First-principles data

r2SCAN predicts that Mg14NiSn (P-6m2, #187) has a mean Bader basin volume V_Bader of Mg of 12.1 Å3, a mean Bader basin volume V_Bader of Ni of 49.2 Å3 and a mean Bader basin volume V_Bader of Sn of 52.2 Å3.
r2SCAN gives Sc2FeIr5B2 (P4/mbm, #127) a mean Bader basin volume V_Bader of Sc of 9.3 Å3, a mean Bader basin volume V_Bader of Fe of 9.9 Å3, a mean Bader basin volume V_Bader of Ir of 18.2 Å3 and a mean Bader basin volume V_Bader of B of 6.5 Å3.
r²SCAN+rVV10 predicts that Ba2OSe (P4/nmm) has a mean Bader basin volume V_Bader of Ba of 27.2 Å3, a mean Bader basin volume V_Bader of O of 15.6 Å3 and a mean Bader basin volume V_Bader of Se of 46.2 Å3.
r²SCAN+rVV10 gives RbYbGaTe3 (Cmcm, #63) a mean Bader basin volume V_Bader of Rb of 29.6 Å3, a mean Bader basin volume V_Bader of Yb of 17.5 Å3, a mean Bader basin volume V_Bader of Ga of 18.2 Å3 and a mean Bader basin volume V_Bader of Te of 48.1 Å3.
r²SCAN+rVV10 gives BaSc2Bi2O (P4/mmm, #123) a mean Bader basin volume V_Bader of Ba of 29.0 Å3, a mean Bader basin volume V_Bader of Sc of 11.4 Å3, a mean Bader basin volume V_Bader of Bi of 43.7 Å3 and a mean Bader basin volume V_Bader of O of 15.7 Å3.
r2SCAN gives Y3Ga5HfO14 (P321, #150) a mean Bader basin volume V_Bader of Y of 13.0 Å3, a mean Bader basin volume V_Bader of Ga of 8.2 Å3, a mean Bader basin volume V_Bader of Hf of 9.8 Å3 and a mean Bader basin volume V_Bader of O of 13.8 Å3.
r2SCAN gives Hf4CuSi3 (Pmm2) a mean Bader basin volume V_Bader of Hf of 14.9 Å3, a mean Bader basin volume V_Bader of Cu of 17.4 Å3 and a mean Bader basin volume V_Bader of Si of 19.7 Å3.
r2SCAN gives Mn2NiPd9 (P4/mmm, #123) a mean Bader basin volume V_Bader of Mn of 10.8 Å3, a mean Bader basin volume V_Bader of Ni of 11.2 Å3 and a mean Bader basin volume V_Bader of Pd of 15.8 Å3.
r2SCAN gives Pd9ZnSb2 (P4/mmm, #123) a mean Bader basin volume V_Bader of Pd of 15.8 Å3, a mean Bader basin volume V_Bader of Zn of 11.7 Å3 and a mean Bader basin volume V_Bader of Sb of 16.8 Å3.
r2SCAN predicts that Ca3PtAg2 (Cmmm, #65) has a mean Bader basin volume V_Bader of Ca of 14.2 Å3, a mean Bader basin volume V_Bader of Pt of 34.3 Å3 and a mean Bader basin volume V_Bader of Ag of 32.0 Å3.
r2SCAN predicts that CoRuIr4 (Cmc21, #36) has a mean Bader basin volume V_Bader of Co of 9.6 Å3, a mean Bader basin volume V_Bader of Ru of 13.0 Å3 and a mean Bader basin volume V_Bader of Ir of 14.8 Å3.
r2SCAN gives Y2Rh3CuSi4 (P-4m2, #115) a mean Bader basin volume V_Bader of Y of 14.7 Å3, a mean Bader basin volume V_Bader of Rh of 21.2 Å3, a mean Bader basin volume V_Bader of Cu of 14.0 Å3 and a mean Bader basin volume V_Bader of Si of 14.1 Å3.
r2SCAN gives Hg2AsP2Cl (C2/c, #15) a mean Bader basin volume V_Bader of Hg of 24.2 Å3, a mean Bader basin volume V_Bader of As of 21.3 Å3, a mean Bader basin volume V_Bader of P of 21.1 Å3 and a mean Bader basin volume V_Bader of Cl of 28.9 Å3.
r2SCAN gives MnNi5 (Cmmm, #65) a mean Bader basin volume V_Bader of Mn of 10.0 Å3 and a mean Bader basin volume V_Bader of Ni of 11.2 Å3.
r²SCAN+U+rVV10 predicts that CsZnFe2Cl8 (C2/m) has a mean Bader basin volume V_Bader of Cs of 38.3 Å3, a mean Bader basin volume V_Bader of Zn of 10.3 Å3, a mean Bader basin volume V_Bader of Fe of 12.2 Å3 and a mean Bader basin volume V_Bader of Cl of 30.6 Å3.
r2SCAN predicts that ordered Sr0.2Ca0.8Pd (P4/mmm, #123) has a mean Bader basin volume V_Bader of Sr of 18.9 Å3, a mean Bader basin volume V_Bader of Ca of 13.5 Å3 and a mean Bader basin volume V_Bader of Pd of 29.9 Å3.
r2SCAN predicts that Al3B28 (P1, #1) has a mean Bader basin volume V_Bader of Al of 5.4 Å3 and a mean Bader basin volume V_Bader of B of 8.1 Å3.
r2SCAN gives Ti3RhN (Pm-3m, #221) a mean Bader basin volume V_Bader of Ti of 10.0 Å3, a mean Bader basin volume V_Bader of Rh of 26.7 Å3 and a mean Bader basin volume V_Bader of N of 10.9 Å3.
r2SCAN gives Ce(IO3)3 (P21/c, #14) a mean Bader basin volume V_Bader of Ce of 17.3 Å3, a mean Bader basin volume V_Bader of I of 16.5 Å3 and a mean Bader basin volume V_Bader of O of 15.3 Å3.
r²SCAN+rVV10 predicts that Ca2RhAl (R3m) has a mean Bader basin volume V_Bader of Ca of 25.8 Å3, a mean Bader basin volume V_Bader of Rh of 46.5 Å3 and a mean Bader basin volume V_Bader of Al of 15.5 Å3.
r2SCAN gives Sc6P2O (P21/c, #14) a mean Bader basin volume V_Bader of Sc of 15.4 Å3, a mean Bader basin volume V_Bader of P of 28.1 Å3 and a mean Bader basin volume V_Bader of O of 12.4 Å3.
r2SCAN predicts that Hf6MoSb2 (P-62m, #189) has a mean Bader basin volume V_Bader of Hf of 17.7 Å3, a mean Bader basin volume V_Bader of Mo of 26.0 Å3 and a mean Bader basin volume V_Bader of Sb of 29.9 Å3.
r2SCAN predicts that Ca2CoC (I-42d, #122) has a mean Bader basin volume V_Bader of Ca of 19.3 Å3, a mean Bader basin volume V_Bader of Co of 31.2 Å3 and a mean Bader basin volume V_Bader of C of 18.5 Å3.
r²SCAN+U predicts that Ba3Cr(BO3)3 (R-3, #148) has a mean Bader basin volume V_Bader of Ba of 23.0 Å3, a mean Bader basin volume V_Bader of Cr of 7.9 Å3, a mean Bader basin volume V_Bader of B of 1.5 Å3 and a mean Bader basin volume V_Bader of O of 14.4 Å3.
r2SCAN gives Bi12SiO20 (I23) a mean Bader basin volume V_Bader of Bi of 19.7 Å3, a mean Bader basin volume V_Bader of Si of 2.9 Å3 and a mean Bader basin volume V_Bader of O of 14.2 Å3.
r2SCAN predicts that CsNiHfS3 (Cmcm, #63) has a mean Bader basin volume V_Bader of Cs of 34.5 Å3, a mean Bader basin volume V_Bader of Ni of 12.4 Å3, a mean Bader basin volume V_Bader of Hf of 12.3 Å3 and a mean Bader basin volume V_Bader of S of 27.2 Å3.
r2SCAN predicts that Y2CP (P1, #1) has a mean Bader basin volume V_Bader of Y of 15.4 Å3, a mean Bader basin volume V_Bader of C of 14.8 Å3 and a mean Bader basin volume V_Bader of P of 30.2 Å3.
r²SCAN+rVV10 gives FrCr5Te8 (C2/m, #12) a mean Bader basin volume V_Bader of Fr of 40.1 Å3, a mean Bader basin volume V_Bader of Cr of 12.3 Å3 and a mean Bader basin volume V_Bader of Te of 35.8 Å3.
r2SCAN predicts that Ba2RhPd3Sb4 (P-4m2, #115) has a mean Bader basin volume V_Bader of Ba of 25.8 Å3, a mean Bader basin volume V_Bader of Rh of 22.2 Å3, a mean Bader basin volume V_Bader of Pd of 22.2 Å3 and a mean Bader basin volume V_Bader of Sb of 25.7 Å3.
r2SCAN predicts that Li3Rh3GeO8 (R-3m, #166) has a mean Bader basin volume V_Bader of Li of 3.1 Å3, a mean Bader basin volume V_Bader of Rh of 12.0 Å3, a mean Bader basin volume V_Bader of Ge of 6.1 Å3 and a mean Bader basin volume V_Bader of O of 12.2 Å3.
r²SCAN+rVV10 gives fcc Ar (Fm-3m, #225) a mean Bader basin volume V_Bader of Ar of 33.8 Å3.
r2SCAN gives OsPS (P21/c, #14) a mean Bader basin volume V_Bader of Os of 15.2 Å3, a mean Bader basin volume V_Bader of P of 14.7 Å3 and a mean Bader basin volume V_Bader of S of 15.7 Å3.